Task: estimate the r²SCAN result for a Zn atom (neighbours O at 1.83, 1.91 and 2.05 Å; nearest metal Ga at 3.13 Å; 2.4 Å from the defect) at an O vacancy (charge +2; the missing O was bonded to 2 In, 1 Ga and 1 Zn; nearest metals In at 2.3 Å, In at 2.3 Å, Ga at 2.3 Å, Zn at 2.4 Å and Ga at 3.6 Å) in amorphous 3:2:1 indium-gallium-zinc oxide (remark: such values missed their lab check; a learned potential made the glass; includes a lasting rearrangement of the glass; the sign means little, as η is near 1).
Answer: quadrupole coupling C_Q of ⁶⁷Zn 48.4 MHz and field-gradient asymmetry η 0.87

Task: estimate the HSE06 result for F_O in amorphous In-Ga-Zn-O (In:Ga:Zn = 1:3:6) (site-averaged) (remark: a learned potential made the glass; not checked against measurements; some of the neutral vacancies are shallow in r2SCAN, and may ionise in a larger cell).
Answer: Fermi level, counted upwards from the conduction band minimum, at which the ion takes two electrons and parts into a neutral O vacancy and a distant ion (charge +1) 0.31 eV

Task: estimate the RPBE//rev-vdW-DF2 result for the reaction Ru(MeCp)2* → Ru(MeCp)* + (MeCp)* on Ru(0001) precovered with 7.5 O per nm² (slab area 1.59 × 10⁻¹⁴ cm² per cell) (remark: the clean surface was searched harder than the layer; DFT didn't follow the whole path; the clean surface's value is doubtful).
Answer: energy of the transition state less that on the clean surface, both relative to the gas 0.63 eV

Q: What does r2SCAN with semicore states give for an O atom (bonded to 1 In and 3 Zn at 1.93 to 2.25 Å) in amorphous indium zinc oxide with an atomic In:Zn ratio of 1:3 (pristine, quenched model 7) (remark: such values missed their lab check; a learned potential made the glass)?
A: The quadrupole coupling C_Q of ¹⁷O is -0.68 MHz.

Q: What does HSE06 give for rhenium at the aluminum position in Al7BN8 [Cm] (chemically ordered alloy, 4b site, 4 N neighbors, mean bond length 1.90 Å)?
A: The distance from the Re atom to its nearest neighbour, N (charge +4) is 1.76 Å, the displacement of the Re atom from the lattice site (charge +4) is 0.13 Å, the distance from the Re atom to its nearest neighbour, N (charge +3) is 1.80 Å, the displacement of the Re atom from the lattice site (charge +3) is 0.14 Å, the distance from the Re atom to its nearest neighbour, N (charge +2) is 1.83 Å and the displacement of the Re atom from the lattice site (charge +2) is 0.21 Å.

Task: estimate the PBEsol ΔSCF on r2SCAN geometries result for sulfur at the nitrogen position next to zinc at the aluminum position in wurtzite aluminum nitride (charge 0, atom: Al with 3 N at 1.86 Å and 1 S at 2.23 Å, 2.2 Å from the defect) (remark: such values missed their lab check, which had only other elements).
Answer: core-level Al 2p binding-energy shift (relative to the perfect crystal) 0.18 eV

Task: estimate the r²SCAN result for an O atom (bonded to 2 In and 2 Zn; 3.14 Å from the defect) at interstitial H (charge -1; as H on metal; nearest metals Zn at 1.7 Å, Zn at 1.7 Å, In at 3.2 Å, In at 3.2 Å and Zn at 3.5 Å) in amorphous 2:1:2 indium-gallium-zinc oxide (remark: not checked against measurements; a learned potential made the glass; usually not the lowest form at this charge; without the cell's charged background, about 0.2 eV higher per unit of positive charge; with the core hole its sign may differ).
Answer: initial-state O 1s binding-energy shift (relative to its element's mean in the defect-free film) -0.02 eV and initial-state O 1s binding-energy shift (relative to the same atom without the defect) 0.36 eV

Task: estimate the HSE06 on r2SCAN geometries result for an H atom (neighbours Ga at 1.55 Å (which has 4 O); nearest O at 2.47 and 2.57 Å) at interstitial H (charge -1; as H on metal; nearest metals Ga at 1.6 Å, In at 2.8 Å, In at 3.1 Å, In at 3.3 Å and Ga at 3.3 Å) in amorphous 4:1:1 indium-gallium-zinc oxide (remark: such values missed their lab check, which had only other elements; a learned potential made the glass; usually not the lowest form at this charge).
Answer: quadrupole coupling C_Q of ²H 0.080 MHz and field-gradient asymmetry η 0.03

Task: estimate the optB86b-vdW on r2SCAN geometries result for calcium at the palladium position in Pd2Si (palladium silicide) [P-62m] (lowest-energy inequivalent site, rich limits bounded by the elemental phases or spontaneous vacancy formation, competing compounds not considered) (remark: not checked against measurements).
Answer: solution energy (Pd-rich, Ca from bulk Ca) -0.11 eV and solution energy (Si-rich, Ca from bulk Ca) -1.12 eV

Task: estimate the PW6B95-D3(BJ)//ωB97X-D3(BJ) result for the reactant complex of the gas-phase ligand exchange NiCp(NO) + Al(CH3)3 → Ni(CH3)(NO) + Al(CH3)2Cp (singlet state) (remark: not checked against measurements; spin-contaminated).
Answer: enthalpy at 298 K relative to the separated reactants -24.5 kJ/mol

Task: estimate the RPBE on r2SCAN geometries result for vacancy-mediated migration of palladium in Ru2Al3 [I4/mmm] (Pd_Al + V_Al start, lowest-energy pair with Pd on the Ru site, rich limits from the elemental phases or spontaneous vacancy formation, competing phases ignored) (remark: the same calculation in r2SCAN missed its lab check; an upper bound; diffusion in real samples may be far faster).
Answer: activation energy of diffusion with equilibrium vacancies (Ru-rich) 2.52 eV and activation energy of diffusion with equilibrium vacancies (Al-rich) 3.64 eV

Task: estimate the r2SCAN-D4/SMD//B3LYP-D4 result for the reaction of Si(NH2)2(OH)-NH2 (Si3N4 cluster model) with two HF in water to break the Si–N bond (reactants plus 3 explicit H2O, preformed etchant complex conc. 1 M, associative mechanism) (remark: this method missed its lab check; ωB97M-V's Si-N barriers are far below those from measured etch rates).
Answer: Gibbs energy barrier at 25 °C (largest rise from the reactants or any minimum reached first) 46.2 kJ/mol and log10 of the Eyring rate per bond in s⁻¹ (25 °C, 1 mol/L of preassociated etchant) 4.7

Q: What does ωB97M-V/SMD//B3LYP-D4 with 12 explicit outer waters give for [Cu(H2PO4)3(H2O)2]⁻(aq) (square pyramidal, doublet, ligand bound by 3 phosphoryl O, protonated at phosphoryl O ×6; ligand, in any protonation state: phosphate) (remark: a species may have a lower form)?
A: The total intrinsic atomic orbital charge on the outer waters is 0.07 e.

Q: What does transition-state theory on rev-vdW-DF2 on r2SCAN+rVV10 geometries give for a single Br atom on free-standing monolayer 1H-MoS2 with two S vacancies, one per face, as close together as possible (remark: not checked against measurements; bonds of the sheet break open; new bonds form within the sheet; the atom probably desorbs more easily than it passes; rough, by a factor of ten or more; no tunnelling)?
A: The log10 of the rate of crossing the barrier through the sheet in s⁻¹ (from where it lands, 25 °C) is -53.2 and the log10 of the rate of crossing the barrier through the sheet in s⁻¹ (from where it lands, 400 °C) is -16.6.

Q: What does r2SCAN+rVV10//rev-vdW-DF2 give for detachment of the CCH2CH2CHCHCH2CH2CH ring from Rh(cyclo[CCH2CH2CHCHCH2CH2CH])* on Rh(100), with both the ring and Rh remaining adsorbed (remark: this method puts whole depositions too far uphill)?
A: The reaction energy (each species adsorbed separately) is 0.12 eV.

Q: What does rev-vdW-DF2 give for TaI5* on Al3Ta(110) (Al-terminated) with 5.7 I per nm² pre-adsorbed (slab area 1.4 × 10⁻¹⁴ cm² per cell)?
A: The longest Ta-I bond length within the adsorbate is 2.73 Å.

Q: What does r2SCAN with semicore states give for an O atom (bonded to 3 In and 1 Ga at 1.90 to 2.38 Å) in amorphous In-Ga oxide (In:Ga = 1:1) (defect-free, quenched sample 8) (remark: such values missed their lab check; a learned potential made the glass)?
A: The quadrupole coupling C_Q of ¹⁷O is -3.90 MHz.

Task: estimate the PBEsol on HSE06 geometries result for interstitial Co in zinc-blende SiGe [F-43m] (an ordered alloy, charge 0, spin 3/2, about Td symmetry, nucleus: Si with 4 Ge at 2.40 Å, 4.61 Å from the atom with the most spin, mean of 12 alike) (remark: not a gapped ground state in this method).
Answer: net spin on the atom (in its Voronoi cell) 0.024 electrons

Task: estimate the RPBE on rescaled r2SCAN geometries result for a suspended (100)-oriented film, 0.73 nm in thickness, of OsSi (osmium monosilicide) [Pm-3m] (5-atomic-layer slab, Si termination on both surfaces, 300 K, current ∥ [011]) (remark: not checked against measurements; a lower magnetic state may have been missed; functionals differ widely on its moments).
Answer: ballistic conductance per width 9.05 G₀/nm, ballistic conductance per cross-sectional area 0.944 ×10¹⁵ S/m², ratio to the bulk's ballistic conductance per area 1.97 and ratio to the bulk's conductivity (at the same constant relaxation time) 0.700

Q: What does HISS give for an nitrogen vacancy with O added, close to the interface between SiO2 and Si3N4 (in the amorphous Si3N4, 1.8 Å away from interface 1) (remark: one site in one model; a metastable level in HSE06; the same calculation in HSE06 missed its lab check)?
A: The transition level above valence band of amorphous Si3N4 (+1/0) is 3.14 eV and the transition level above valence band of amorphous Si3N4 (0/-1) is 3.01 eV.

Task: estimate the r²SCAN result for interstitial fluorine in IrSi (iridium monosilicide) [Pnma] (competing low-energy geometry, F–Si coordination number 1, d(F–nearest ideal Si site) = 1.07 Å).
Answer: Bader charge of F -0.88 e and Bader volume of F 8.8 Å³

Task: estimate the result of a mean-field microkinetic model on r2SCAN+rVV10//rev-vdW-DF2 (worse than guessing on published processes) for thermal ALD of iridium on Ir(211) with Ir(CH2CHCH2)(CO)3 as the precursor, followed by O3 and then H2 (doses: 10 Pa for 2 s then 100 Pa for 10 s then 100 Pa for 10 s, with 5 s purges) (remark: this model missed its lab check; every site acts as a step edge in the model; the precursor already loosens a ligand as it lands; the model has no sink for the precursor's carbon, so any that stays limits growth; self-limited growth; growth that counts as self-limited may still rise with the dose).
Answer: net Ir growth per cycle (100 °C) 7.9 atoms/nm²

Task: estimate the PBEsol result for Ta diffusion along the Σ3(111)[1-10] symmetric tilt GB in fcc Cu (remark: the same calculation in r2SCAN missed its lab check).
Answer: segregation energy from its most stable site in bulk Cu (negative if bound) 0.00 eV

Task: estimate the r²SCAN result for O on P's site next to interstitial H in zinc-blende GaP [F-43m] (charge 0, C3v symmetry, local vibrational mode: the 3rd highest of 4, shared by the defect's O and H, 2-fold degenerate) (remark: the cell may be too small).
Answer: isotope shift of the harmonic wavenumber (¹⁸O in place of ¹⁶O at the defect's O) -14.4 cm-1